Pt5Cu7 (space group C222) by r2SCAN meta-GGA → worst-axis ρ0λ 22.8 ×10⁻¹⁶ Ω m²
ZrZnAl4 (space group No. 65) by r2SCAN meta-GGA → worst-axis ρ0λ 20.7 ×10⁻¹⁶ Ω m²